Computed values

Within r²SCAN, neutral antisite zirconium on the hafnium sublattice (site 1 of 2) in ZrHf3O8 (space group P2/m) (24-atom simulation cell) is found to have an avg. 1NN radial relaxation around the defect (+ outward, − inward) of 0.019 angstrom and a greatest distance moved by any host atom of 0.021 angstrom. Ga5P2As3 (space group Imm2) was studied in MACE-MPA-0 (machine-learned potential), where its bulk elastic modulus equals 75 GPa. Within GGA-PBEsol, rock-salt yttrium monoselenide is found to have a near-Fermi-level density of states (DOS, window half-width ≈ 0.4 eV) of 0.497 states/eV per atom. A substitutional magnesium atom (11-fold site) in mercury (space group P6/mmm) (1 in every 27 substituted) was studied in GGA-PBEsol, where its near-Fermi-level density of states (DOS, window half-width ≈ 0.4 eV) equals 0.273 states/eV per atom. Within GGA-PBEsol, a neutral oxygen interstitial defect in Ti2AlN (space group P6_3/mmc) (32-atom simulation cell) is found to have a near-Fermi-level density of states (DOS, window half-width ≈ 0.4 eV) of 0.429 states/eV per atom. Within GGA-PBE, ZrTiN2 (space group P4/mmm) is found to have a heat of formation of -1.7 eV per atom. Within GGA-PBE, InGaNAs (space group P3m1) is found to have a near-Fermi-level density of states (DOS, window half-width ≈ 0.4 eV) of 0.108 states/eV per atom. A (10-10)-oriented surface of wurtzite zinc selenide (space group P6_3mc) (slab thickness = 7.0 Å) was studied in GGA-PBE, where its surface energy γ equals 0.3 J m⁻². As measured, ZnSe (F-43m) has a surface energy of 0.6 J/m² ((110) face, fracture energy, fracture experiments).